Task: estimate the rVV10 result for a neutral Se vacancy (next to 2 Sn and 1 Ti) in TiSn2PtSe8 (P2/m) (24-atom cell, from the pure elements).
Answer: defect formation energy 0.75 eV

Task: estimate the HSE06 result for a Va_Ba (q = 0) center in BaNi₂SbSn (#129) (relative to the pure elements, supercell of 30 atoms) (remark: doubtful: it includes the strain energy of another functional's geometry).
Answer: defect formation energy 3.74 eV

Q: What does r²SCAN+SOC give for a Va_Sc (q = 0) center (8-fold site) in GaRh₄Sc₃ (#166) (relative to the pure elements, supercell of 32 atoms)?
A: The defect formation energy is 3.64 eV.

Q: What does LDA give for a neutral Sn vacancy in CdAl2SnO6 (R3) (40-atom cell, from the pure elements) (remark: doubtful: it includes the strain energy of another functional's geometry)?
A: The defect formation energy is 10.91 eV.